First-principles data

NiAgAl3 intermetallic in #156, neutral antisite silver on the nickel sublattice, 45-atom cell, from the pure elements by HSE06 hybrid DFT (remark: doubtful: it includes the strain energy of another functional's geometry) -> E_f 1.98 eV